Simulation summary

1. isolated slab with 8 metal-atom layers built from bulk ferroelectric Pca21 Hf0.5Zr0.5O2 in the (011) orientation, polar axis along c, alternating Hf and Zr planes, 1 HF adsorbed per 37 Å² surface cell on each side: one-shot HSE06 on r2SCAN+rVV10 orbitals and geometries (remark: not checked against measurements; it may have no barrier to the lower form; sensitive to the arrangement of H; only metastable; the k-mesh can miss a band edge) ionisation energy EI on the P+ side 7.19 eV, IP (P⁻ surface) 9.13 eV, EA (positive polar face) 2.62 eV, depth of the conduction band minimum below the vacuum level of the negative polar face 4.55 eV, calculated band-gap energy (counting any surface states) 4.58 eV
2. wurtzite AlN with charge-compensating vacancies on 2.08% of cation sites and 2.08% of N sites, relaxed lattice, Al47N47 simulation cell: DFT-LDA c-axis longitudinal acoustic velocity with piezoelectric stiffening 10.51 km/s
3. the reaction Pt(MeCp)(CH3)2* → Pt(CH3)2* + (MeCp)* on Pt(111): RPBE//rev-vdW-DF2 (remark: this method puts whole depositions too far uphill) surface reaction energy ΔE, each adsorbate in its own cell -0.53 eV
4. Mn at the metal/ceramic-type coincidence boundary joining Cu(111) to the Si-terminated (111) face of 3C-SiC, energetically preferred site, 0.72 nm² of interface per solute atom, 13:9 surface cells matched at 13.9°, mismatch strain of -1.4% and -1.4% taken up by SiC: r2SCAN meta-GGA (remark: an idealized interface, with no sites tried inside the SiC) solute-to-nearest-Cu distance for the Mn solute 2.51 angstrom, solute-to-nearest-Si distance for the Mn solute 2.63 angstrom, solute-to-nearest-C distance for the Mn solute 2.64 angstrom, Bader charge of solute Mn 0.72 e, Hirshfeld magnetic moment of the Mn solute 3.76 μB, atomic volume of the Mn solute (Voronoi) 12.7 Å^3
5. bare W(110) versus amorphous Si3N4 with 4.3 NH2 and 4.3 NH per nm², initial uptake of tricarbonyl(cycloheptatriene)molybdenum after the inhibitor acetylacetone (enol) (100 Pa; a full layer wherever it stays), precursor at 10 Pa: transition-state theory on r2SCAN+rVV10 (no better than guessing on published processes) (remark: this method missed its lab check on sticking probabilities; first steps on ideal surfaces, not a film's selectivity; one patch of a glass that a learned potential made; the slab has a lower form; this approach missed its lab check on selectivity; uptake on W(110) is rough) log10 of the uptake rate ratio of W(110) to Si3N4 at 150 °C -8.3, log10 of the uptake rate ratio of W(110) to Si3N4 at 250 °C -7.3, log10 of the uptake rate ratio of W(110) to Si3N4 at 350 °C -6.6
6. bis(N,N'-diisopropylacetamidinato)iron adsorbed on hydroxylated α-Al2O3(0001), with 15.3 bridging OH per nm², coverage 0.73 per nm², intact: r2SCAN+rVV10 nearest nonbonded approach of adsorbate C to surface H 2.39 angstrom, largest Δr(Fe–N) upon adsorption 0.017 angstrom
7. α-cristobalite SiO2(101) surface with 4.9 single silanol groups per nm², adsorbed product of the step O-Zr(C5H5)(NMe2)2* + O3 → O-Zr(C5H5)(NMe2)(NMeCH2-OOOH)* (earlier: ZrCp(NMe2)3 binds at O-H and loses NMe2 as HNMe2), adsorption density 0.61 nm⁻²: r2SCAN on r2SCAN+rVV10 geometries (remark: the product may have lower forms) vacuum-level shift upon adsorption (vs. the adsorbate-free surface) -0.63 eV
8. YMgZn (P-62m), relaxed using the r2SCAN functional: GGA-PBEsol Sharvin conductance per unit area through the (0001) plane 0.628 ×10¹⁵ S/m², Sharvin conductance per unit area through the (10-10) plane 0.295 ×10¹⁵ S/m², Sharvin conductance per unit area through the (11-20) plane 0.297 ×10¹⁵ S/m², Sharvin conductance per unit area through the (10-11) plane 0.576 ×10¹⁵ S/m²
9. the reaction Ru(Me-amd)2(CO)* → Ru(Me-amd)(CO)* + Me-amd* on Ru(10-15), Me-amd: N,N'-dimethylacetamidinate: rev-vdW-DF2 (remark: the barrier may be too low, as DFT didn't follow the whole path) TS Ru···N distance (bond cleavage) 2.61 angstrom, absolute value of the transition-state imaginary frequency, frozen slab 33 cm^-1, Q_ads^TS (Bader, net) -0.84 e, zero-point vibrational energy correction to the forward reaction barrier 0.00 eV
10. Cl_O defect in a-In-Zn-O (In/Zn = 1/1), mean over sites, Fermi level at the conduction band minimum, against ½Cl2 and ½O2: DD-PBE0 (remark: a learned potential made the glass; not checked against measurements; some sites trap no further electrons) defect formation energy, q = +1 1.52 eV
11. an O vacancy in amorphous In-Ga-Zn oxide (In:Ga:Zn = 3:2:1), Fermi level at the conduction band minimum, against ½O2: HISS (remark: a learned potential made the glass; not checked against measurements) σ(E_f,min + Em,LR) over samples, q = +2 0.21 eV
12. gaseous GaMe2(Me-amd), name: (N,N'-dimethylacetamidinato)dimethylgallium: ωB97M-V without VV10//ωB97X-D3(BJ) dipole moment 2.98 D